Computed values

[HSE] MnAu5In (P4/mmm): density of states within about 0.4 eV of the Fermi level = 0.306 states/eV per atom, spin polarisation near the Fermi level = -7.54 %, largest spin moment on one atom = 4.600 μB
[HSE] SnPt4La2Si3 (P-4m2), point defect Pt_La^×, periodic cell with 30 atoms: density of states within about 0.4 eV of the Fermi level = 0.353 states/eV per atom
[r²SCAN] Cu3Pd4Pt (Pmma), point defect Cu_Pt^×, periodic cell with 32 atoms: density of states within about 0.4 eV of the Fermi level = 0.814 states/eV per atom
[OFR2] TaSi2C3 (Cm), Hf substituting for Ta (site 2 of 2), 1 in 6: density of states within about 0.4 eV of the Fermi level = 0.236 states/eV per atom
[HSE] Sn2Mg6Ba (P4/mmm): density of states within about 0.4 eV of the Fermi level = 0.269 states/eV per atom
[HSE] Nb2TiN3 (P-6m2): density of states within about 0.4 eV of the Fermi level = 0.254 states/eV per atom
[r²SCAN] ZnAgAu2 (P4/mmm), point defect Au_Zn^×, periodic cell with 32 atoms: density of states within about 0.4 eV of the Fermi level = 0.258 states/eV per atom
[HSEsol] NbTa6N7 (Pm), point defect W_Ta (site 2 of 3), 1 out of 12: density of states within about 0.4 eV of the Fermi level = 0.074 states/eV per atom